Crystal; Case; Method; Remark; Strain derivative of the migration barrier for biaxial strain in the (001) plane (tensile positive) [meV/%]; Smallest signed change in migration barrier per unit tensile strain over all orientations, uniaxial stress along [100] [meV/%]; Highest change in migration barrier per unit tensile strain over all orientations, uniaxial stress along [100] [meV/%]
4H-carborundum; iron diffusing interstitially, path: the lowest for long-range travel within one plane, charge 0; DFT (PBEsol); "a rival form or path lies close; the supercell may bias an open shell's anisotropy; not checked against measurements"; -104; -106; 17